{"formula": "Ti6CuP2", "sg": "P-62m", "xc": "PET-MAD-S 1.6 (machine-learned potential)", "G_H [GPa]": 80.17, "modulus of elasticity (Hill average) [GPa]": 203.5, "elastic stiffness c11 [GPa]": 264.5, "elastic stiffness c12 [GPa]": 93.16, "elastic stiffness c13 [GPa]": 106.9, "elastic stiffness c33 [GPa]": 190.8}
{"formula": "BAl3As2P2", "sg": "Pm", "xc": "GFN1-xTB (tight binding)", "θ_D from elastic constants [K]": 415.8}
{"formula": "MgHf3Pt2", "sg": "P4/mmm", "xc": "r²SCAN", "volume [Å3/atom]": 18.7}
{"formula": "AuAgCl6", "sg": "P312", "case": "+1.5% biaxial strain in the (0001) plane", "xc": "HSE", "volume [Å3/atom]": 25.4}
{"formula": "Pb5Si4C3", "sg": "Pm", "xc": "r²SCAN", "density ρ [g/cc]": 7.084, "mean nearest-neighbour (NN) spacing [Å]": 2.106, "a [Å]": 7.332, "b-axis length [Å]": 3.930, "lattice constant c [Å]": 9.641, "conventional unit-cell parameter β [degrees]": 92.11}
{"formula": "trinickel tetraselenide", "sg": "R-3m", "xc": "r2SCAN+rVV10", "formation energy [eV/atom]": -0.28}
{"formula": "Cs2HfClBr5", "sg": "I4mm", "xc": "PET-MAD-S 1.6 (machine-learned potential)", "K_0 [GPa]": 12}
{"formula": "Ca2Pt2Hg", "sg": "Immm", "xc": "GGA-PBEsol", "volume [Å3/atom]": 21.7}
{"formula": "BaCoSn3", "sg": "I4mm", "case": "+2.4% shear strain between [110] and [001]", "xc": "GGA-PBEsol", "average DOS within approximately ±0.2 eV of the Fermi level [states/eV per atom]": 0.490, "strain energy [meV atom⁻¹]": 1.421, "τ [GPa]": 0.773}
{"formula": "Ru2VO6", "sg": "Cmmm", "xc": "HSE", "calculated E_g [eV]": 0.00}
{"formula": "Al3BNP3", "sg": "Cm", "case": "+2% biaxial strain in the (010) plane", "xc": "HSE", "calculated minimum direct band gap [eV]": 0.681, "median energy of optical excitations [eV]": 5.722}
{"formula": "CoPdAu2In", "sg": "P3m1", "case": "-2% uniaxial strain along [0001]", "xc": "HSE", "total magnetic moment per atom [Bohr magnetons per atom]": 0.00}